At the WC level, a N substitutional on O (site 1 of 4) in NiMgP2O7 (space group C2) (1 out of 21) (remark: doubtful: it includes the strain energy of another functional's geometry) shows a substitution energy E_sub of 3.80 eV.
At the r2SCAN level, a Te substitutional on B in Ga3BAs4 (space group P1) (1 out of 4) shows a substitution energy E_sub of 1.11 eV.